Computed values

[r2SCAN+rVV10] hydroxylated monoclinic ZrO2(-111), with 4.5 bridging OH per nm², carrying the product of O-H* + RuO4 → O-RuO3(OH)*, reaction RuO3(OH)* + H2 → (RuO3(OH)·H2)* (with its H-H bond parted), slab cell with a surface area of 1.33 nm²: length of the new H-O bond in the product (shorter of two) = 0.97 Å, length of the new H-O bond in the product (longer of two) = 0.97 Å